First-principles data

The Mo_Ta defect in NiTa (P4/nmm, tetragonal) (1 in 16) was studied in GGA-PBEsol, where its mean density of states in a window of roughly ±0.4 eV centred on EF equals 0.590 states/eV per atom. The As_Sn defect (next to 1 Ge, 1 Si and 2 Sn) in SnGe2Si4 (P1, triclinic) (1 in 4) was studied in GFN1-xTB (tight binding), where its mean density of states in a window of roughly ±0.4 eV centred on EF equals 0.230 states/eV per atom. Vanadium at the titanium position in Al3FeTi3Si2 (P-62m, hexagonal) (16.7% V) was studied in GGA-PBEsol, where its mean density of states in a window of roughly ±0.4 eV centred on EF equals 0.728 states/eV per atom. Y3GeC (Pm-3m, cubic) was studied in WC, where its mean density of states in a window of roughly ±0.4 eV centred on EF equals 0.417 states/eV per atom. PtIr6Fe (P4/mmm, tetragonal) was studied in LDA, where its mean density of states in a window of roughly ±0.4 eV centred on EF equals 1.184 states/eV per atom, its spin polarisation near the Fermi level equals 12.87 % and its maximum spin magnetic moment on a single atom equals 1.736 μB. Within WC, the neutral Ga_Y defect in Ga2Zn2YSr (P-3m1, trigonal) (24-atom cell) is found to have a mean density of states in a window of roughly ±0.4 eV centred on EF of 0.457 states/eV per atom. Within HSE, a neutral Sr vacancy in Sr2TiAlO6 (Fm-3m) (40-atom cell) is found to have a mean density of states in a window of roughly ±0.4 eV centred on EF of 0.456 states/eV per atom. TaPtCuZn (F-43m) was studied in r²SCAN+rVV10, where its mean density of states in a window of roughly ±0.4 eV centred on EF equals 0.362 states/eV per atom. The neutral Hf_Co defect in Co4Hf2ScSi4 (C2/m, monoclinic) (33-atom cell) was studied in r²SCAN, where its mean density of states in a window of roughly ±0.4 eV centred on EF equals 0.516 states/eV per atom. Within HSE, the neutral Au_Ni defect in Au2NiMg4 (R-3m, rhombohedral) (28-atom cell) is found to have a mean density of states in a window of roughly ±0.4 eV centred on EF of 0.280 states/eV per atom. Al8CoHf2 (P4/mmm, tetragonal) was studied in GGA-PBEsol, where its mean density of states in a window of roughly ±0.4 eV centred on EF equals 0.374 states/eV per atom. Within HSE, the neutral Vac_Ni defect (16-fold site) in Ni3Mg (P-4m2, tetragonal) (24-atom cell) is found to have a mean density of states in a window of roughly ±0.4 eV centred on EF of 0.613 states/eV per atom.